{"compound": "Zr2Au4Cd3", "space_group": "C2/m", "method": "r2SCAN", "volumetric mass density [g/cm^3]": 12.45, "mean nearest-neighbor separation [Å]": 2.862, "cell parameter a [Å]": 8.191, "lattice parameter b [Å]": 4.731, "unit-cell edge length c [Å]": 8.999, "β angle of the conventional unit cell [degrees]": 90.03}